Compound  Symmetry  Functional  Result
K5Nd2Te3  R-3m  r²SCAN  crystallographic density Dx 2.83 g/cm3; energy relative to competing phases 85 meV/atom; DOS at EF 0.46 per eV per atom
Mn3RhH  P63/mmc  r²SCAN  crystallographic density Dx 7.68 g/cm3; cohesive energy per atom 3.73 eV/atom; DOS at EF 0.511 per eV per atom